Computed values

formula	symmetry	case	method	remark	total magnetic moment per atom [μB/atom]
rhombohedral CsOsF$_{6}$	R$\bar{3}$m, No. 166	-	r2SCAN meta-GGA	-	0.38
L10 PtMn	-	+1.6% [001] uniaxial strain	DFT (PBEsol)	-	0.00
cubic Ni$_{7}$Ge	Fm$\bar{3}$m, No. 225	(001) in-plane biaxial strain of +3.6%, no out-of-plane cell relaxation	DFT (PBEsol)	-	0.35
tetragonal NbAg$_{2}$Cu	P4/mmm, No. 123	at the lattice parameters of NbRu$_{2}$Cu	PBEsol+SOC	doubtful: a missing or small moment may come from starting with too little spin, or none	0.00
TaRhCo4	F-43m	-	optB86b-vdW	-	0.90
1T-VSe$_{2}$	P$\bar{3}$m1, No. 164	+4.5% [1$\bar{1}$00]/[11$\bar{2}$0] shear strain	DFT-LDA	-	0.00
L10 MnPd	-	-2.25% [110] uniaxial strain	LDA (VWN)	-	0.00
rhombohedral V$_{2}$O$_{3}$	-	+2.4% [0001] uniaxial strain	DFT (PBEsol)	-	0.44